Simulation summary

We ran r2SCAN+rVV10 with HSE06 band edges on O vacancy in C6H3Cl2OTl (P21/c) and found that its ZPL energy for hole capture by the -1 charge state is 3.30 eV, its structural relaxation energy after a defect of charge -1 captures a hole is 0.55 eV, its average phonon energy for hole capture in charge state -1 is 39 meV, its classical barrier height Eb for nonradiative h⁺ capture at q = -1 is 3.48 eV, its emission peak energy for radiative hole capture in charge state -1 is 2.76 eV and its spectral width of the emission at T = 300 K (h⁺ capture, initial q = -1) is 0.43 eV. We ran r²SCAN on a randomly substituted solid solution of (GdxBi1−x)2Sn2O7 (x = 0.625) (Fd-3m) (remark: The cell didn't keep the structure that is given, since the atoms of one kind of site moved 0.17 Å together, so its values are those of a distorted form) and found that its average Gd–O bond length is 2.47 Å and its average Bi–O bond length is 2.54 Å. We ran r²SCAN on Pt5Co4 (1 0 0) (I4/mmm) (a half layer of Co2Pt termination above Co2Pt and, on the other side, a half layer of Co2Pt termination above 3 Pt) and found that its average surface formation energy is 2.13 J/m^2 and its azimuthally averaged mean surface stress (tensile > 0) is 1.7 N/m. When the (110) surface of Mg3Fe2O7 (Cmc21) (ending in O over Mg and O) is calculated with r2SCAN+U, the site-projected magnetic moment of the outermost Fe atoms is 3.13 μB. We ran r²SCAN on NASICON-type BaZr4P6O24 (01-12) (P termination above O) and found that its filled surface-state position with respect to the VB maximum is 0.21 eV, its surface LUMO depth below the bulk conduction band minimum is 0.27 eV and its scalar surface stress ½ Tr f (positive if tensile) is 1.3 N/m. When AlFe (1 0 0) (P4/mmm) (a half layer of Fe termination above Al) is calculated with r²SCAN, the work function φ is 4.15 eV. When SeS (1 3 3) (Fddd) (SeS termination above SeS and SeS) is calculated with r2SCAN+rVV10, the γ_surf is 0.03 J/m^2. When Ga2Mg2Se5 (0001) (P-3m1) (Se termination above Ga, from the bulk band edges) is calculated with HSE, the ionization potential (IP) is 5.53 eV. When a neutral Sb vacancy in Sb2TeSe2 (R3m) (site 3a at 0 0 0.21, Sb-rich) is calculated with r2SCAN+rVV10, the E_f (unrelaxed) is 2.05 eV. When S on P's site in Ca3Ge2P4 (P21/c) (site 4e at 0.0 0.56 0.75) is calculated with DD-RSH-CAM (remark: further charges may be stable), the (+/-) charge transition level above the VBM is 1.39 eV and the (+/-) charge transition level below the CBM is 0.08 eV. When an Al vacancy defect (Vac_{Al}) in Al4Sc2Sr6O15 (C2) (site 4c at 0.19 0.04 0.76, in the growth that favours it most) is calculated with r2SCAN with HSE06 band edges (remark: further charges may be stable), the formation energy with the Fermi level at midgap is 1.32 eV. When AgSO3F (P2_1) is calculated with r2SCAN with HSE06 band edges (remark: only lower bounds), the p-type pinning energy E_pin(p) − E_VBM is -0.08 eV and the n-type pinning energy below the conduction band minimum is 2.31 eV. When Te3SeO8 (1 0 0) (P-1) (O termination above O and Te) is calculated with r2SCAN+rVV10, the surface LUMO depth below the bulk conduction band minimum is 0.23 eV and the scalar surface stress ½ Tr f (positive if tensile) is 0.5 N/m. When a Fe substitutional on Sn (Fe_{Sn}) in 4H-SnS2 is calculated with r2SCAN+rVV10 with HSE06 band edges, the (+/0) charge transition level above the VBM is 0.49 eV, the (+/0) charge transition level below the CBM is 1.66 eV, the (0/-) charge transition level above the VBM is 1.45 eV and the (0/-) charge transition level below the CBM is 0.71 eV. When a random alloy of Fe1.75In0.25O3 (R-3c) is calculated with r2SCAN+U, the mean Fe–O NN distance is 2.04 Å and the mean In–O NN distance is 2.15 Å. When a Sm vacancy defect (Vac_{Sm}) in K3SmP2O8 (P2_1/m) (in the growth that favours it most) is calculated with r2SCAN with HSE06 band edges (remark: further charges may be stable; By its imaginary polar vibration the perfect crystal would distort at 0 K, and these numbers are for the undistorted form), the E_form at the VBM (q = +1) is 6.57 eV, the E_form at the VBM (q = -2) is 7.23 eV and the E_form at the VBM (q = -3) is 9.80 eV.